First-principles data

At the r²SCAN+rVV10 level, Bi<sub>2</sub>RhCa<sub>2</sub> in C2/m shows a L* of 69, an a* (CIELAB colour) of -1, a CIELAB b* of 2 and a chroma C* of 2.
According to r²SCAN, AuPd<sub>14</sub>Sc in P4/mmm has a L* of 85, an a* (CIELAB colour) of 1, a CIELAB b* of 6 and a chroma C* of 6.